[r²SCAN+U] V4O9 [Cmmm, No. 65]: NV (300 K) = 5.6e+19 cm^-3, ΔE to next VB (same spin) = 0.08 eV, ΔE to VB top of opposite spin = 1.18 eV
[r²SCAN+rVV10] C6H10CuLi2O11 [P-1, No. 2]: NV (300 K) = 2e+21 cm^-3, ΔE to next VB (same spin) = 0.00 eV, ΔE to VB top of opposite spin = 0.01 eV
[r²SCAN] Cs2Eu(CO3)2 [R-3m]: NV (300 K) = 2.8e+21 cm^-3, ΔE to next VB (same spin) = 0.00 eV
[r²SCAN+U] MoTl2KF6 [Fm-3m, No. 225]: NV (300 K) = 2.9e+21 cm^-3, ΔE to next VB (same spin) = 0.00 eV, ΔE to VB top of opposite spin = 2.67 eV